Calculated properties

| formula | symmetry | system | method | remark | result |
|---|---|---|---|---|---|
| O interstitial near the amorphous HfO2/amorphous InGaZn4O7 interface | - | 1.0 Å into the amorphous InGaZn4O7 from interface 2, bonded to 2 O at charge +2, bonded to 2 Hf + 1 Zn at charge -2 | HSE06 | one site in one model; this method missed its lab check | Fermi-contact term A_iso for O-17, atom of highest spin density, q = +1 -58.6 MHz |
| monoclinic HfO2 | P21/c | Ag on Hf's site | HSE06 | - | Ag displacement from the ideal lattice site, charge state +1 0.64 Å |
| reaction Ru(Me-amd)2(CO)2* → Ru(CH3NC(CH3)NCH2)(Me-amd)(CO)2* + H* on Ru(10-15) precovered with 5.9 O per nm² | - | 1.69 nm² cell, Me-amd: N,N'-dimethylacetamidinate | harmonic transition-state theory on optB88-vdW//rev-vdW-DF2 | the same calculation in rev-vdW-DF2 missed its lab check on clean surfaces' barriers; the layer rearranges into a higher form than its reference, and a lower one may exist; the search may have missed a lower arrangement of the layer; may be too fast, as any rise to the separated fragments isn't counted | log10 of the forward rate constant in s⁻¹ at 200 °C 2.3; log10 of the forward rate constant in s⁻¹ at 300 °C 4.2; log10 of the forward rate constant in s⁻¹ at 400 °C 5.5; log10 of the reactive sticking probability at 300 °C, assuming no blocking by the layer 0.0 |
| indium gallium zinc oxide | P2/m, monoclinic | interstitial N atom (N_i), Ga and Zn ordered in rows, charge 0, spin 1/2, about Cs symmetry, nucleus: O with 1 Zn at 1.99 Å and 3 In at 2.13 to 2.18 Å, 3.84 Å from the atom with the most spin, mean of 2 alike | PBEsol on HSE06 geometries | - | ¹⁷O hyperfine coupling (Axx + Ayy + Azz)/3 -4.82 MHz; ¹⁷O dipolar hyperfine coupling T (A∥ = a_iso + 2T) -2.09 MHz; ¹⁷O CQ 0.92 MHz; atomic spin population (Voronoi partitioning) 0.013 electrons |
| an O vacancy with 2 La in place of 2 Hf beside it near the interface of orthorhombic HfO2(100) on amorphous SiO2 | - | 0.3 Å into the orthorhombic HfO2 from interface 1 | r2SCAN | one site in one model; shallow levels aren't counted | favoured charge state with the Fermi level at the valence band edge of orthorhombic HfO2 1 e; stable charge q for EF at the CBM of orthorhombic HfO2 -2 e |
| dissociative attachment process e + TeH(NiPr2) → H⁻ + Te(NiPr2) in the gas phase | - | - | CCSD(T)//ωB97X-D3(BJ) | not checked against measurements | thermochemical reaction threshold ΔE(0 K) 1.72 eV |
| (Y, Li) co-doped anatase TiO2 (1 Y_Ti + 1 Li_i in 16 f.u.) | - | lowest arrangement found, stress-free, space group P1, the ideal anatase cell's axes a ≤ b | r²SCAN+rVV10 | not checked against measurements; the cell is polar, so this may be a frozen ferroelectric's response; includes local shifts around the defects | ionic polarization calculated from formal charges 2.6 μC/cm2 |
| hydroxylated (-111) surface of monoclinic ZrO2 with 4.5 bridging OH groups per nm² | - | surface Zr atom (bonded to 6 O, and to Cl of the adsorbate; 1.6 Å below the adsorbate-free surface's top heavy atom; one of 2 alike) beside the adsorbed product of the step O-H* + TiCl4 → O-TiCl3* + HCl, coverage 0.75 per nm² | r²SCAN+rVV10 | the product may have lower forms | shortest Zr-O bond distance 2.04 Å; largest bond length d(Zr–O) 2.30 Å; distance from surface Zr to the bonded Cl atom of the adsorbate 2.76 Å |